Computed values

* Sn(100)/orthorhombic perovskite-type CaSnO3(001): r2SCAN+rVV10 (remark: this method failed a lab check: a work of adhesion's change between two substrates) work of separation W_sep 1.05 J/m^2, Wad (capped at 2γ_metal) 1.05 J/m^2, contact angle 39 deg